DFT results

hybrid DFT (HSE06) run on orthorhombic CrIS (Pmmn) finished: calculated bandgap = 1.36 eV
r2SCAN+SOC run on Ti5CoSn3 (P63/mcm) finished: orbital magnetic moment of cobalt with spins along c = 0.071 μB, Co orbital moment for magnetization along the a axis = 0.062 μB
r2SCAN+rVV10 run on tetragonal BiCaLa2N (P4/mmm) finished: intraband plasma frequency = 4.32 eV, root mean square (RMS) electron velocity on the Fermi surface = 5.32 ×10⁵ m/s, bulk resistivity × electron mean free path = 14.8 ×10⁻¹⁶ Ω m², ħω_p,min = 4.25 eV, ħω_p (max) = 4.45 eV, ρ × λ (best axis) = 14.1 ×10⁻¹⁶ Ω m²
DFT (r2SCAN) run on trigonal N2Zr3 (P-3m1) finished: ε2^inter(3 eV) = 9.5, ε2^inter(5 eV) = 5.6